Calculated properties

formula  space group  system  method  remark  result
monoclinic NaSbS$_{2}$  No. 15  point defect N$_\text{S}$  r²SCAN with HSE06 band edges  -  transition level above valence band (0/-1) 0.02 eV; transition level below conduction band (0/-1) 1.56 eV
hexagonal Mo1 S4 Se2 W2  No. 187  point defect F$_\text{Se}$  r²SCAN+rVV10 with HSE06 band edges  -  transition level above valence band (+1/0) 1.05 eV; transition level below conduction band (+1/0) 0.43 eV
ferroelectric orthorhombic HfO$_{2}$  -  point defect Mn$_\text{i}$  hybrid DFT (HSE06)  -  transition level above valence band (-2/-3) 5.77 eV; transition level below conduction band (-2/-3) 0.32 eV
Mg1 O1  -  V$_\text{Mg}$–V$_\text{Mg}$ complex  DFT (r2SCAN)  -  transition level above valence band (-2/-3) 1.28 eV
monoclinic Fe1 Sb1 Se1  No. 14  point defect F$_\text{Se}$  r²SCAN with HSE06 band edges  -  transition level above valence band (+1/0) 0.44 eV; transition level below conduction band (+1/0) 0.73 eV; transition level above valence band (0/-1) 0.86 eV; transition level below conduction band (0/-1) 0.31 eV
4H-SiC  P63mc  C vacancy, site 2a at 0 0 0.19  DD-RSH-CAM  further charges may be stable  transition level above valence band (+2/+1) 1.81 eV; transition level below conduction band (+2/+1) 1.54 eV; transition level above valence band (+1/0) 1.94 eV; transition level below conduction band (+1/0) 1.41 eV; transition level above valence band (0/-2) 2.91 eV; transition level below conduction band (0/-2) 0.45 eV
orthorhombic Al3 Ga1 N4  No. 31  point defect V$_\text{Ga}$  hybrid DFT (HSE06)  -  transition level above valence band (-2/-3) 2.87 eV; transition level below conduction band (-2/-3) 2.09 eV
HgCdS2  Pmn21  Li on Hg's site  hybrid DFT (HSE06)  -  transition level above valence band (+1/-1) 0.36 eV; transition level below conduction band (+1/-1) 0.88 eV
hexagonal Ag1 Bi1 Ca1  No. 186  point defect Sn$_\text{Bi}$  r²SCAN+rVV10 with HSE06 band edges  Its formation energy is below zero at every Fermi level, so either the crystal takes up this defect in bulk, or a competing phase that would limit it isn't listed  transition level above valence band (0/-1) 0.00 eV; transition level below conduction band (0/-1) 0.12 eV
beta-Si$_{3}$N$_{4}$  No. 176  Ti$_\text{Si}$–P$_\text{Si}$ complex  PBE0  -  transition level above valence band (+1/0) 3.22 eV; transition level above valence band (0/-2) 4.77 eV
monoclinic Ag1 In1 Se1 Te1  No. 9  point defect N$_\text{Se}$  DD-RSH-CAM  -  transition level above valence band (0/-1) 0.15 eV; transition level below conduction band (0/-1) 1.07 eV
tetragonal Be1 Cu2 Se4 Si1  No. 121  point defect Cu$_\text{Be}$  r²SCAN with HSE06 band edges  -  transition level above valence band (0/-1) 0.13 eV; transition level below conduction band (0/-1) 1.57 eV
orthorhombic Cu1 Ga1 S1 Se1  No. 24  point defect H$_\text{i}$  hybrid DFT (HSE06)  -  transition level above valence band (+1/-1) 1.14 eV; transition level below conduction band (+1/-1) 0.60 eV
trigonal As4 Ca3 Cu2 Zn2  No. 164  point defect V$_\text{Ca}$, on the 2c site with fractional coordinates (0, 0, 0.27)  r²SCAN with HSE06 band edges  -  transition level above valence band (0/-1) 0.01 eV; transition level below conduction band (0/-1) 0.66 eV; transition level above valence band (-1/-2) 0.04 eV; transition level below conduction band (-1/-2) 0.63 eV
low-temperature La$_{2}$WO$_{6}$  -  point defect Nb$_\text{W}$, Wyck. 4a, frac. coords. 0.05 0.73 0.82  DD-RSH-CAM  -  transition level above valence band (+3/+2) 1.16 eV; transition level below conduction band (+3/+2) 4.63 eV; transition level above valence band (0/-1) 1.97 eV; transition level below conduction band (0/-1) 3.82 eV
Ag2ZnSiSe4  I-4  Si vacancy  r²SCAN with HSE06 band edges  further charges may be stable  transition level above valence band (-1/-2) 1.34 eV; transition level below conduction band (-1/-2) 0.63 eV; transition level above valence band (-2/-3) 1.68 eV; transition level below conduction band (-2/-3) 0.29 eV
orthorhombic As3 In4 P1  No. 25  point defect Sn$_\text{In}$, Wyck. 1a, frac. coords. 0 0 0  hybrid DFT (HSE06)  -  transition level above valence band (+1/0) 0.64 eV; transition level below conduction band (+1/0) 0.00 eV
monoclinic Ga1 O4 V1  No. 12  point defect F$_\text{O}$, Wyck. 4i, x/a = 0.37, y/b = 0, z/c = 0.3  hybrid DFT (HSE06)  further charges may be stable  transition level above valence band (+1/0) 2.56 eV; transition level below conduction band (+1/0) 1.15 eV
orthorhombic Hf1 Li1 Rb1 S3  No. 63  point defect F$_\text{S}$, on the 4c site with fractional coordinates (0, 0.95, 0.25)  r²SCAN with HSE06 band edges  further charges may be stable  transition level above valence band (+1/0) 2.50 eV; transition level below conduction band (+1/0) 0.02 eV
orthorhombic As1 S3 Sc1  No. 62  point defect S$_\text{i}$  r²SCAN+rVV10 with HSE06 band edges  further charges may be stable  transition level above valence band (+2/0) 0.77 eV; transition level below conduction band (+2/0) 0.82 eV
monoclinic Na1 O4 P1 Zn1  No. 14  point defect Pm$_\text{Na}$  hybrid DFT (HSE06)  further charges may be stable; 4f levels left out  transition level above valence band (+2/0) 4.58 eV; transition level below conduction band (+2/0) 1.29 eV
1T-SnSe$_{2}$  -  point defect As$_\text{Se}$  hybrid DFT (HSE06)  -  transition level above valence band (+3/+1) 0.84 eV; transition level below conduction band (+3/+1) 0.46 eV; transition level above valence band (+1/-1) 0.90 eV; transition level below conduction band (+1/-1) 0.41 eV
monoclinic F1 Na1 O4 P1 Y1  No. 12  point defect Mg$_\text{Y}$  DD-RSH-CAM  further charges may be stable  transition level above valence band (0/-1) 2.76 eV; transition level below conduction band (0/-1) 7.22 eV
ScAlTeO6  P-31c  Al on Te's site  hybrid DFT (HSE06)  further charges may be stable  transition level above valence band (0/-2) 1.72 eV; transition level below conduction band (0/-2) 3.57 eV; transition level above valence band (-2/-3) 2.14 eV; transition level below conduction band (-2/-3) 3.16 eV